{"formula": "Ca₂Pd₂CoNiP₄", "sg": "C222, No. 21", "xc": "GGA-PBEsol", "CaPdNiP₂–CaPdCoP₂ mixing energy (I4̄m2 endmembers as reference) [meV/atom]": -0.386, "ν (Hill average)": 0.290, "longitudinal acoustic velocity (polycrystalline average) [km s⁻¹]": 5.987, "S-wave velocity of the polycrystalline material [km s⁻¹]": 3.254, "Θ_D (elastic) [K]": 438.2}